[rev-vdW-DF2] lone iron adatom on suspended monolayer 1H-TaS2 with one oxygen dopant replacing an S atom of the upper face, adsorbed from above (remark: the spin state depends on the k-mesh): Hirshfeld magnetic moment of Fe = 2.94 μB, total spin moment of the cell = 4.67 μB
[r²SCAN+rVV10] 1T-HfS2 monolayer, free-standing, with one top-side S point vacancy and one Fe atom, TS for passing through the sheet (remark: the spin state depends on the k-mesh): Hirshfeld magnetic moment of Fe = 2.46 μB, total spin moment of the cell = 4 μB